Simulation summary

## monoclinic SnCr<sub>2</sub>TlO<sub>8</sub> (C2/m)
r²SCAN+U results
Tl 6s partial density of states at the Fermi level per eV per Tl atom: 0.004
Tl 6p partial density of states at the Fermi level per eV per Tl atom: 0.056
Cr 3d partial density of states at the Fermi level per eV per Cr atom: 0.71
Sn 5s partial density of states at the Fermi level per eV per Sn atom: 0.015
Sn 5p partial density of states at the Fermi level per eV per Sn atom: 0.040
O 2p partial density of states at the Fermi level per eV per O atom: 0.14

## monoclinic TcP<sub>2</sub>O<sub>7</sub> (P2<sub>1</sub>)
r2SCAN results
formation enthalpy: -2.14 eV per atom